Calculated properties

compound, symmetry, method, remark, highest phonon wavenumber at q = 0 (without LO–TO splitting) [1/cm]
6H-Ba4Ta2O9, P63/m, r2SCAN, without LO-TO splitting, 803
Ca3PbH2, Cmcm, r2SCAN, without LO-TO splitting, 1114
TaMoO4, Cmmm, r²SCAN+U, has imaginary modes; without LO-TO splitting, 807
Cu3SnF8, C222, r2SCAN, has imaginary modes; without LO-TO splitting, 563
Hf3BN2, Immm, r2SCAN, without LO-TO splitting, 676
CdCl2-type NiCl2, -, r²SCAN+U+rVV10, without LO-TO splitting, 283
CaZrGeO5, C2/c, r2SCAN, has imaginary modes; without LO-TO splitting, 857
Lu5Y11O24, P1, r2SCAN, without LO-TO splitting, 601
GeNb2O6, Cc, r2SCAN, without LO-TO splitting, 910
Ca2SnO4, Cmce, r2SCAN, has imaginary modes; without LO-TO splitting, 754
Na6PbO5, I4mm, r2SCAN, without LO-TO splitting, 554
NaGdCl4, P-1, r²SCAN+rVV10, without LO-TO splitting, 275
In3CrF6, R-3, r²SCAN+U, without LO-TO splitting, 504
MnAsO4·H2O, C2/c, r²SCAN+U, without LO-TO splitting, 3271
Ba2Zr3S8, C2/m, r²SCAN+rVV10, without LO-TO splitting, 352
Ba4MnTaO8, Cmmm, r²SCAN+U, without LO-TO splitting, 765